First-principles data

BEEF-vdW on rev-vdW-DF2 geometries predicts that an ordered monolayer of the phosphonic acid C18H39O3P (R-PO(OH)2 → RPO3H* + ½ H2, R = octadecyl) on unmodified nickel (111) (remark: this kind of calculation missed its lab check) has a packing density with the lowest energy per molecule (out of 3.21, 3.85 and 4.81) of 3.21 molecules/nm².